First-principles data

Q: What does r2SCAN+rVV10 give for CsInSBr2 (space group Pmc21)?
A: The density is 4.25 g/cm³, the energy above competing phases is 60 meV/atom and the cohesive energy is 3.23 eV/atom.

Task: estimate the r²SCAN result for orthorhombic PtW (space group Pmma).
Answer: density 20.63 g/cm³, cohesive energy 7.07 eV/atom and states at Fermi level 0.595 per eV per atom

Q: What does GGA-PBE give for rhombohedral ZnCuSr₃Sb₃ (space group R3)?
A: The density is 5.13 g/cm³, the energy above competing phases is 51 meV/atom, the cohesive energy is 2.94 eV/atom and the states at Fermi level is 0.15 per eV per atom.

Task: estimate the r2SCAN+rVV10 result for orthorhombic PbCsPS₄ (space group Pnma).
Answer: density 4.30 g/cm³, energy above competing phases -50 meV/atom and cohesive energy 3.68 eV/atom

Task: estimate the r2SCAN+rVV10 result for tetragonal RbBrF (space group I4/mmm).
Answer: density 3.95 g/cm³, energy above competing phases -22 meV/atom and cohesive energy 3.05 eV/atom

Q: What does r2SCAN+rVV10 give for Na4WMo3O14 (space group P21)?
A: The density is 4.93 g/cm³, the energy above competing phases is 20 meV/atom and the cohesive energy is 5.45 eV/atom.

Q: What does r²SCAN give for Rh3PbSn2 (space group P6/mmm)?
A: The density is 10.50 g/cm³, the energy above competing phases is -23 meV/atom, the cohesive energy is 4.67 eV/atom and the states at Fermi level is 0.28 per eV per atom.

Q: What does GGA-PBEsol give for rhombohedral Ir₁₅Mo₃Li₂ (space group R3̄m)?
A: The density is 19.00 g/cm³ and the states at Fermi level is 0.73 per eV per atom.

Task: estimate the r²SCAN result for rhombohedral NbBiSr₂O₆ (space group R3).
Answer: density 6.23 g/cm³, energy above competing phases 49 meV/atom and cohesive energy 5.62 eV/atom

Q: What does r²SCAN give for orthorhombic AlIrSr₂ (space group Amm2)?
A: The density is 5.59 g/cm³, the energy above competing phases is 146 meV/atom, the cohesive energy is 3.95 eV/atom and the states at Fermi level is 0.46 per eV per atom.

Q: What does r2SCAN+U+rVV10 give for InCrO3 (space group R-3)?
A: The density is 6.41 g/cm³ and the energy above competing phases is 40 meV/atom.

Task: estimate the r²SCAN result for orthorhombic Ni₃Sb (space group Pmmn).
Answer: density 9.87 g/cm³, energy above competing phases 27 meV/atom, cohesive energy 4.23 eV/atom and states at Fermi level 0.70 per eV per atom

Task: estimate the r²SCAN result for rhombohedral ScLuS₂ (space group R3̄m).
Answer: density 6.37 g/cm³, energy above competing phases 6 meV/atom, cohesive energy 5.66 eV/atom and states at Fermi level 0.47 per eV per atom

Task: estimate the r²SCAN result for tetragonal TiThO₄ (space group I4₁/amd).
Answer: density 6.38 g/cm³, energy above competing phases 32 meV/atom and cohesive energy 7.37 eV/atom

Task: estimate the r²SCAN result for trigonal Pt₂CaO₆ (space group P3̄1m).
Answer: density 7.52 g/cm³, cohesive energy 4.53 eV/atom and states at Fermi level 0.631 per eV per atom

Task: estimate the r2SCAN+rVV10 result for BaHf2S4 (space group P2/m).
Answer: density 6.10 g/cm³, energy above competing phases 102 meV/atom, cohesive energy 5.93 eV/atom and states at Fermi level 0.36 per eV per atom